Computed values

1. gaseous Sc(NH2)⁻, doublet, anion of: amidoscandium: ωB97X-D3(BJ) scandium–nitrogen distance 2.068 Å
2. zinc-blende InP (F-43m), C on In's site, charge +1, no free-carrier scattering, 1e20 defects/cm³, 300 K, relaxation-time approximation: r2SCAN + T-matrix and Boltzmann transport (remark: this method missed its lab check on dopants that give free carriers; the defect's scattering is probably a little low) phonon frequency at 50% cumulative lattice thermal conductivity 1.1 THz, phonon mean free path at 50% cumulative thermal conductivity 510 nm
3. dissociation of adsorbed SiFCH₃ into adsorbed SiCH₃ and F on Ru(0001): optB88-vdW//rev-vdW-DF2 (remark: not checked against measurements) reaction energy relative to isolated adsorbed species, without coadsorbate interactions 0.52 eV
4. amorphous Al₂O₃ with 7.2 OH groups/nm², N atom (bonded to 2 C and Mo; accepting an H bond from O; one of 2 alike) of intact adsorbed Mo(NMe2)4, 0.90 nm⁻² coverage: r2SCAN+rVV10 (remark: one small patch, and a learned potential made the glass; the surface is metastable, as it has a lower form; at best metastable, as a reacted form is lower) r(N-C) 1.46 Å, r(N-Mo) 1.97 Å, H···acceptor distance of the hydrogen bond accepted from O 2.35 Å, height above the topmost non-hydrogen atom of the adsorbate-free surface 1.8 Å
5. amorphous indium gallium zinc oxide with an atomic ratio of In:Ga:Zn = 1:1:2, O vacancy (charge +1; the missing O was bonded to 2 In and 1 Ga; nearest metals Ga at 1.8 Å, In at 2.2 Å, In at 2.2 Å, Ga at 3.3 Å and Ga at 3.5 Å): r²SCAN (remark: not checked against measurements; a learned potential made the glass; it may ionize in a larger cell; this form is never the stable one in HSE06) standard deviation of the full EPR spectrum due to In, Ga and H hyperfine splittings 107.7 mT, residual In, Ga and H hyperfine-induced ESR width without the dominant nucleus (SD of the full spectrum about its centre) 57.5 mT, normalized participation ratio of the spin density (~160-atom cell) 0.091
6. Ca7Tl3N2 (Cmmm), r2SCAN structure, axes c < a < b: HSE06 + Boltzmann transport with a constant mean free path (remark: the same calculation in r2SCAN missed its lab check; a component's sign depends on the scattering that is assumed; may not be converged; so anisotropic that a polycrystal's value can lie far from the mean) ordinary RH at 295 K (H ∥ a, low-field limit, negative if electron-like) -0.355 ×10⁻¹⁰ m³/C, weak-field ordinary Hall coefficient at 295 K with the magnetic field along the b axis 0.415 ×10⁻¹⁰ m³/C, low-field ordinary RH (295 K, H ∥ c) 15.2 ×10⁻¹⁰ m³/C, orientationally averaged weak-field ordinary Hall coefficient at 295 K 5.09 ×10⁻¹⁰ m³/C
7. diffusion of the Si vacancy along the coincidence interface of Pnma NiSi(010) with Ta-terminated WC-type TaN(0001), 5:19 heterointerface supercell, azimuthal angle 7.4°, misfit strain of 3.5% and -3% accommodated in TaN: r²SCAN (remark: this method missed its lab check; an idealized interface) point-defect segregation energy from bulk NiSi (negative if exothermic) -0.95 eV
8. tetragonal (P42/nmc) ZrO2 with Y on 12.5% of the cation sites and Nb on 12.5% of the cation sites, stress-free, one quasi-random Zr24Y4Nb4O64 cell: r2SCAN+rVV10 volume per cation 34.01 Å^3
9. reaction dmap* → CH3CHCH2N(CH3)CH3* + O* on Al-terminated θ-CuAl2(001), dmap: 1-dimethylamino-2-propoxide: rev-vdW-DF2 (remark: not checked against measurements) reaction energy relative to isolated adsorbed species, without coadsorbate interactions -1.30 eV
10. one Cs atom on an ideal, vacancy-free GaS ML membrane (freestanding), relaxed adsorption geometry: r2SCAN+rVV10 (remark: this method missed its lab check) perpendicular distance from the mid-plane of the sheet 5.03 Å
11. (010) 180° DW in polar Pca21-phase ZrO₂, with the tetragonal pattern reversed and the polar layers in register, which is locally Pbca, strained across the polar axis by 0% along a and -1.5% along b: r2SCAN+rVV10 mean bond length dav of Zr away from the domain wall 2.154 Å, Zr mean bond length (domain wall) 2.152 Å, mean zirconium bond length at the transition state of the moving domain wall 2.191 Å
12. AlN(10-10), with one OH on each top Al and one H on each top N, after adsorbing 4.3 HCl per nm², reaction HCl(g) → HCl(surface, split or whole), 0.93 nm² cell: RPBE//r2SCAN+rVV10 (remark: not checked against measurements; a rebuilt layer, which a real surface needn't reach; the starting surface has a lower form) integral reaction energy at this coverage, averaged from zero coverage -0.67 eV, coverage-averaged reaction energy, 2.2 nm⁻² → this coverage -0.66 eV